Computed values

m-hafnia, Cr-on-Hf substitution, charge +2, spin 1, about C1 symmetry, nucleus: Hf with 7 O at 2.01 to 2.29 Å, 3.93 Å from the atom with the most spin by PBEsol on HSE06 geometries (remark: a lower, rearranged state exists; not a gapped ground state in this method) => spin density integrated over the atom's Voronoi cell -0.008 electrons
4H-SiC [P63mc], P on Si's site next to a vacancy of Si, 4H polytype, charge -1, spin 1, on the hexagonal site of Si and the quasi-cubic site of Si, about Cs symmetry, nucleus: Si with 4 C at 1.82 to 1.90 Å, 1.82 Å from the atom with the most spin, mean of 2 alike by PBEsol on HSE06 geometries => spin density integrated over the atom's Voronoi cell 0.007 electrons
diamond cubic silicon, substitutional Ag impurity, charge 0, spin 1/2, about Cs symmetry, nucleus: Si with 3 Si at 2.33 to 2.35 Å and 1 Ag at 2.47 Å, with the most spin, mean of 2 alike by r²SCAN on HSE06 geometries (remark: not the lowest state that a search found; not HSE06's ground state; may be spin-contaminated; sensitive to the k-mesh) => spin density integrated over the atom's Voronoi cell 0.236 electrons
HZO [Pc], La-on-Hf substitution, polar orthorhombic phase, Hf and Zr in alternate (001) planes, charge +1, spin 1, about C1 symmetry, nucleus: Hf with 7 O at 2.02 to 2.25 Å, 7.2 Å from the atom with the most spin by r²SCAN on HSE06 geometries (remark: a lower, rearranged state exists; the defect's images may have set the spin's place) => spin density integrated over the atom's Voronoi cell -0.011 electrons
β-silicon nitride [P6_3/m], B–C complex (B_Si–C_N), charge -1, spin 1/2, on the N site with 3 Si at a mean 1.73 Å, about Cs symmetry, nucleus: Si with 3 N at 1.74 to 1.76 Å and 1 C at 1.82 Å, 1.82 Å from the atom with the most spin, mean of 2 alike by r²SCAN on HSE06 geometries => spin density integrated over the atom's Voronoi cell 0.024 electrons
anatase titania, Cu-on-Ti substitution, charge +1, spin 2, about Cs symmetry, nucleus: Cu with 6 O at 1.94 to 2.04 Å, part of the defect and with the most spin by DD-PBE0 on HSE06 geometries (remark: a lower, rearranged state exists) => spin density integrated over the atom's Voronoi cell 1.039 electrons
alpha-quartz silicon dioxide [P3_221], Sn–F complex (Sn_Si–F_i), charge 0, spin 1/2, about C1 symmetry, nucleus: Si with 4 O at 1.60 to 1.62 Å, 3.81 Å from the atom with the most spin by r²SCAN on HSE06 geometries (remark: HSE06, which gave the structure, may spread the hole too far) => spin density integrated over the atom's Voronoi cell 0.000 electrons
zinc-blende SiGe [F-43m], interstitial Cu, an ordered alloy, charge 0, spin 1/2, about Td symmetry, nucleus: Si with 4 Ge at 2.40 Å, 4.61 Å from the atom with the most spin, mean of 12 alike by DD-PBE0 on HSE06 geometries (remark: probably depends on the cell's size) => spin density integrated over the atom's Voronoi cell 0.012 electrons
IGZO [P2/m], F interstitial, Ga and Zn ordered in rows, charge 0, spin 1/2, about Cs symmetry, nucleus: Zn with 4 O at 1.96 to 1.99 Å, 3.53 Å from the atom with the most spin, mean of 2 alike by DD-PBE0 on HSE06 geometries => spin density integrated over the atom's Voronoi cell 0.004 electrons
zincblende gallium(III) arsenide [F-43m], C interstitial, charge 0, spin 1, about Cs symmetry, nucleus: Ga with 1 C at 1.97 Å and 3 As at 2.43 to 2.54 Å, 1.97 Å from the atom with the most spin, the higher in isotropic coupling's size of 2 such by PBEsol on HSE06 geometries => spin density integrated over the atom's Voronoi cell 0.031 electrons